DFT results

formula & symmetry & system & method & remark & result \\
\hline
CoCuO3 & No. 148 & - & LDA & - & mean density of states in a window of roughly ±0.4 eV centred on E_F 0.848 states/eV per atom \\
LiAl3Cu12 & Im-3m & - & GGA-PBEsol & - & mean density of states in a window of roughly ±0.4 eV centred on E_F 0.300 states/eV per atom; LiCu3–AlCu3 mixing energy (Pm-3m endmembers as reference) -11.16 meV/atom \\
TaNb4VC3 & No. 156 & neutral Ta on the vanadium site (Ta_V), 36-atom supercell & r2SCAN+SOC & - & mean density of states in a window of roughly ±0.4 eV centred on E_F 0.389 states/eV per atom \\
SrZn2AlSi & No. 107 & neutral Sr vacancy defect (Vac_Sr), 25-atom supercell & r²SCAN & - & mean density of states in a window of roughly ±0.4 eV centred on E_F 0.277 states/eV per atom \\
Ti6VMoC6N2 & No. 6 & - & r²SCAN & - & mean density of states in a window of roughly ±0.4 eV centred on E_F 0.340 states/eV per atom; Ti3MoC3N–Ti3VC3N mixing energy (R3m endmembers as reference) -0.450 meV/atom \\
MgNi & No. 194 & neutral Mg on the Ni site (Mg_Ni), 36-atom supercell & r²SCAN & - & mean density of states in a window of roughly ±0.4 eV centred on E_F 0.668 states/eV per atom \\
CaAg4P2 & Cmmm & Si substituting for P, 8.33% Si & GGA-PBEsol & - & mean density of states in a window of roughly ±0.4 eV centred on E_F 0.243 states/eV per atom \\
La3IrIn3Sn2 & No. 157 & neutral La vacancy defect (Vac_La), 27-atom supercell & r²SCAN & - & mean density of states in a window of roughly ±0.4 eV centred on E_F 0.367 states/eV per atom \\
Ti6PtSn2 & No. 189 & neutral Ti interstitial (Ti_i), 27-atom supercell & GGA-PBEsol & - & mean density of states in a window of roughly ±0.4 eV centred on E_F 1.055 states/eV per atom \\
AmOCl & P4/nmm & neutral O vacancy, 24-atom cell & HSE & doubtful & mean density of states in a window of roughly ±0.4 eV centred on E_F 0.181 states/eV per atom; spin polarisation near the Fermi level 100 % \\
NbO & No. 221 & substitutional Zn on the Nb site (Zn_Nb), 1 of 12 replaced & GGA-PBEsol & - & mean density of states in a window of roughly ±0.4 eV centred on E_F 0.378 states/eV per atom \\
TaSn3S4Se4 & No. 10 & substitutional Br on the Se site (Br_Se) (next to 3 Sn), 1 of 8 replaced & HSE12s & - & mean density of states in a window of roughly ±0.4 eV centred on E_F 0.238 states/eV per atom \\